[HSE06] NdHo3S6 (P21/m) (remark: 4f levels left out): computed minimum direct band gap = 1.80 eV
[HSE06] rhabdophane-type samarium phosphate (P6422, no. 181) (remark: 4f levels left out): computed minimum direct band gap = 7.12 eV
[HSE06] Rb3K2AgBr6 (C2/m): computed minimum direct band gap = 4.40 eV, computed SOC-corrected band gap = 4.33 eV
[HSE06] monoclinic SrCuScSe3 (P21/m, no. 11): computed minimum direct band gap = 1.30 eV, computed SOC-corrected band gap = 1.29 eV